{"compound": "GaSiTe₄", "space_group": "I-4", "system": "Ge_Ga, 1-in-8 replacement", "method": "DFT (PBEsol)", "density of states within about 0.4 eV of the Fermi level [states/eV per atom]": 0.522}
{"compound": "Si₇C", "space_group": "Pm", "method": "HISS", "density of states within about 0.4 eV of the Fermi level [states/eV per atom]": 0.022}
{"compound": "Mo2FeB2", "space_group": "P4/mbm", "method": "DFT (PBEsol)", "density of states within about 0.4 eV of the Fermi level [states/eV per atom]": 0.549, "spin polarisation near the Fermi level [%]": -25.27, "largest spin moment on one atom [μB]": 1.605}
{"compound": "HfZrS3Te", "space_group": "P-3m1", "method": "rVV10", "density of states within about 0.4 eV of the Fermi level [states/eV per atom]": 0.305}
{"compound": "TiNi₄Au", "space_group": "F-43m", "system": "V_Au×, 24-atom simulation cell", "method": "r2SCAN-L", "density of states within about 0.4 eV of the Fermi level [states/eV per atom]": 0.852}
{"compound": "PdAl", "space_group": "P213", "system": "Ag substituting for Pd, 1 in 16", "method": "DFT (PBEsol)", "density of states within about 0.4 eV of the Fermi level [states/eV per atom]": 0.218}
{"compound": "SrAgSi", "space_group": "I-4m2", "system": "Pd_Ag, 1-in-10 replacement", "method": "DFT (PBEsol)", "density of states within about 0.4 eV of the Fermi level [states/eV per atom]": 0.543}
{"compound": "Sr₃Zr₂RuO₉", "space_group": "P4/mmm", "system": "Ruᵢ×, 30-atom simulation cell", "method": "DFT (PBEsol)", "density of states within about 0.4 eV of the Fermi level [states/eV per atom]": 0.313, "spin polarisation near the Fermi level [%]": -35.98, "net spin moment of the cell [μB]": 4.038, "largest spin moment on one atom [μB]": 1.010}
{"compound": "Np₂Se₅", "space_group": "P4₂/nmc", "system": "V_Se× (4-fold site), 28-atom simulation cell", "method": "DFT-LDA", "density of states within about 0.4 eV of the Fermi level [states/eV per atom]": 2.036, "spin polarisation near the Fermi level [%]": 92.83, "largest spin moment on one atom [μB]": 3.385}
{"compound": "AgBiF₅", "space_group": "C2/c", "system": "Hg_Ag, 1-in-4 replacement", "method": "HSE06 hybrid DFT", "density of states within about 0.4 eV of the Fermi level [states/eV per atom]": 0.142}
{"compound": "MgPt6Sn", "space_group": "P4/mmm", "system": "neutral Mg-on-Sn antisite, 32-atom cell", "method": "r2SCAN+SOC", "density of states within about 0.4 eV of the Fermi level [states/eV per atom]": 0.653}
{"compound": "Y₃Ru₃Zn₈", "space_group": "C2/m", "system": "V_Y× (12-fold site), 28-atom simulation cell", "method": "SG4", "density of states within about 0.4 eV of the Fermi level [states/eV per atom]": 0.642}
{"compound": "Hf₄Co₇Ge₃Si₃", "space_group": "R3m", "method": "HSE06 hybrid DFT", "density of states within about 0.4 eV of the Fermi level [states/eV per atom]": 0.413}
{"compound": "Co2FeAl", "space_group": "Fm-3m", "system": "Sb substituting for Co, 1 in 16", "method": "DFT (PBEsol)", "density of states within about 0.4 eV of the Fermi level [states/eV per atom]": 0.626, "spin polarisation near the Fermi level [%]": -37.34, "net spin moment of the cell [μB]": 40.03, "largest spin moment on one atom [μB]": 2.773}
{"compound": "HfTa3V8", "space_group": "P3m1", "system": "neutral V-on-Ta antisite (next to 1 Hf, 3 Ta and 12 V), 36-atom cell", "method": "r2SCAN+SOC", "density of states within about 0.4 eV of the Fermi level [states/eV per atom]": 1.197}
{"compound": "MnCo5Ge3", "space_group": "P63/mcm", "system": "Zn substituting for Co (11-fold site), 1 in 20", "method": "DFT (PBEsol)", "remark": "not the ground state", "density of states within about 0.4 eV of the Fermi level [states/eV per atom]": 0.985, "spin polarisation near the Fermi level [%]": -12.80, "net spin moment of the cell [μB]": 13.82, "largest spin moment on one atom [μB]": 2.501}
{"compound": "Pd₄Ag₃Te", "space_group": "I4/mmm", "method": "r2SCAN meta-GGA", "density of states within about 0.4 eV of the Fermi level [states/eV per atom]": 0.418}
{"compound": "Hf₂TiNbSi₈", "space_group": "C222", "system": "Nb_Hf×, 36-atom simulation cell", "method": "rev-vdW-DF2", "density of states within about 0.4 eV of the Fermi level [states/eV per atom]": 0.262}
{"compound": "Hf₂MnPd₉", "space_group": "P4/mmm", "system": "Mn_Hf×, 24-atom simulation cell", "method": "HSE06 hybrid DFT", "density of states within about 0.4 eV of the Fermi level [states/eV per atom]": 0.414, "spin polarisation near the Fermi level [%]": -4.48, "net spin moment of the cell [μB]": 13.83, "largest spin moment on one atom [μB]": 4.525}
{"compound": "Ni₃AuO", "space_group": "Pm-3m", "system": "Cl_O, 1-in-7 replacement", "method": "r2SCAN meta-GGA", "density of states within about 0.4 eV of the Fermi level [states/eV per atom]": 1.191}
{"compound": "La₉AlSn₂", "space_group": "P4/mmm", "method": "MS-PBEl", "density of states within about 0.4 eV of the Fermi level [states/eV per atom]": 1.158}
{"compound": "ZrTi₅C₆", "space_group": "C2/m", "system": "V_Ti× (site 2 of 3), 36-atom simulation cell", "method": "MVS", "density of states within about 0.4 eV of the Fermi level [states/eV per atom]": 0.233}
{"compound": "A15 Nb3Ge", "space_group": "Pm-3n", "system": "Gd substituting for Nb, 1 in 24", "method": "DFT (PBEsol)", "density of states within about 0.4 eV of the Fermi level [states/eV per atom]": 1.065, "spin polarisation near the Fermi level [%]": 0.00, "net spin moment of the cell [μB]": 7.585, "largest spin moment on one atom [μB]": 6.885}
{"compound": "ordered Ge₂.₅Si₁.₅C₃", "space_group": "P1", "system": "Geᵢ×, 28-atom simulation cell", "method": "DFT (PBEsol)", "density of states within about 0.4 eV of the Fermi level [states/eV per atom]": 0.112}
{"compound": "Ta₈Ga", "space_group": "Immm", "method": "BEEF-vdW", "density of states within about 0.4 eV of the Fermi level [states/eV per atom]": 0.922}
{"compound": "HfTa₅N₆", "space_group": "P-3m1", "system": "P_N (site 3 of 3), 1-in-24 replacement", "method": "HSE06 hybrid DFT", "density of states within about 0.4 eV of the Fermi level [states/eV per atom]": 0.227}
{"compound": "SrMg₂Ir₄Si₄", "space_group": "I-42m", "system": "Ni_Si, 1-in-12 replacement", "method": "DFT (PBEsol)", "density of states within about 0.4 eV of the Fermi level [states/eV per atom]": 0.412}
{"compound": "1T-PtSe₂", "space_group": "P-3m1", "system": "Au_Pt, 1-in-9 replacement", "method": "r2SCAN+D3(BJ)", "density of states within about 0.4 eV of the Fermi level [states/eV per atom]": 0.291}
{"compound": "InAl2N2As", "space_group": "Cm", "system": "S substituting for N (site 1 of 4), 1 in 12", "method": "r2SCAN meta-GGA", "density of states within about 0.4 eV of the Fermi level [states/eV per atom]": 0.077}
{"compound": "LiIrSn₄", "space_group": "Fmmm", "method": "r2SCAN meta-GGA", "density of states within about 0.4 eV of the Fermi level [states/eV per atom]": 0.204}
{"compound": "CaLaN4", "space_group": "C2", "system": "neutral N vacancy (site 1 of 2), 24-atom cell", "method": "r2SCAN+SOC", "density of states within about 0.4 eV of the Fermi level [states/eV per atom]": 0.414}
{"compound": "TiTa₂NbC₄", "space_group": "P4mm", "method": "optPBE-vdW", "density of states within about 0.4 eV of the Fermi level [states/eV per atom]": 0.330}